Computed values

At the HSE level, a pair made of Cu in an interstitial position and Sr at the Hf position (Cu$_\text{i}$–Sr$_\text{Hf}$) in monoclinic hafnium(IV) oxide in P2$_1$/c (charge 0, spin 1/2, about C1 symmetry, nucleus: O with 1 Cu at 1.93 Å and 3 Hf at 2.12 to 2.21 Å, 1.93 Å from the atom with the most spin) shows an isotropic ¹⁷O hyperfine coupling a of -40.9 MHz, an axial ¹⁷O hyperfine coupling b (A∥ = a + 2b) of -16.4 MHz, a net spin on the atom (in its Voronoi cell) of 0.090 electrons, a net s spin on the atom (in its PAW sphere) of 0.005 electrons and a net p spin on the atom (in its PAW sphere) of 0.077 electrons.